DFT results

| Compound | Symmetry | System | lab value | Theory | Result |
|---|---|---|---|---|---|
| Sc8P3S4 | C2/m | neutral S vacancy (site 2 of 3), 30-atom cell, from the pure elements | - | PET-OMAD-S (machine-learned potential) | formation enthalpy 5.02 eV |
| magnesium zirconium nitride MgZr4N5 | I4/m | H_{N} (next to 2 Mg and 4 Zr), site fraction 1/15 | - | BEEF-vdW | N(E) within ~0.4 eV of EF 0.261 states/eV per atom |
| Ga6NP2As3 | Pm | In substituting for Ga (site 6 of 6), 1 in 12 | - | HSE06 hybrid DFT | calculated HOMO-LUMO gap 0.075 eV |
| 4Hb-tantalum(IV) selenide | P63/mmc | Cu_{Ta} (site 2 of 2), site fraction 1/12 | - | optB88-vdW | N(E) within ~0.4 eV of EF 0.582 states/eV per atom |
| (101) intermetallic RhPt surface | P4/nmm | 10.2 Å slab | - | r2SCAN+SOC | electron work function 5.19 eV |
| intermetallic Pt2PdNi6 | P42/mnm | Mn_{Pd}, site fraction 1/4 | - | r2SCAN meta-GGA | lattice parameter a 7.702 Å; length of lattice vector c 3.707 Å; ⟨dNN⟩ (dopant site, 12-fold coordination) 2.615 Å; per-atom volume change ΔV/V0 -0.337 % |
| NbCl4 | C2/m | - | formation enthalpy -694.5 kJ/mol (298 K) | r2SCAN+D3(BJ) | heat of formation -1.58 eV/atom |
| (11-20) intermetallic CaMgAu2 surface | R-3m | 9.3 Å slab | - | r2SCAN meta-GGA | electron work function 3.66 eV |